Compound; System; Method; Remark; Result
the reaction H2O* + O* → 2 OH* on Co/Si-terminated CoSi(100); -; harmonic transition-state theory on r2SCAN+rVV10//rev-vdW-DF2; "the same calculation in rev-vdW-DF2 missed its lab check on barriers; the energy of spin polarization is rev-vdW-DF2's; a lower minimum lies just before the saddle; the slab's lower magnetic state isn't used"; "log10 of the site-normalized forward rate constant in s⁻¹ at unit coverages, 200 °C 12.2; log10 of the site-normalized forward rate constant in s⁻¹ at unit coverages, 300 °C 12.2; log10 of the site-normalized forward rate constant in s⁻¹ at unit coverages, 400 °C 12.1"
O-covered TiN(111) (1 ML O in the sites the next N layer would occupy), 1/3 of the O carrying H; reaction O-H* + HfCp2Me2 → O-Hf(C5H5)Me2* + CpH (HfCp2Me2 = bis(cyclopentadienyl)dimethylhafnium), lateral cell area 0.93 nm², under 10 Pa of gas; transition-state theory on rev-vdW-DF2//r2SCAN+rVV10; "this method missed its lab check on sticking probabilities; a lower path may exist; a structure isn't fully relaxed; crowded by its periodic images; the path was followed in a higher electronic state; the saddle may be that of another motion; with estimated vibrations"; "log10 of the net rate per site in s⁻¹ at 150 °C, for this reaction in the absence of competing ones -11.7; log10 of the net rate per site in s⁻¹ at 250 °C, for this reaction in the absence of competing ones -9.7; log10 of the net rate per site in s⁻¹ at 350 °C, for this reaction in the absence of competing ones -8.3; log10 of the net rate per site in s⁻¹ at 450 °C, for this reaction in the absence of competing ones -7.3"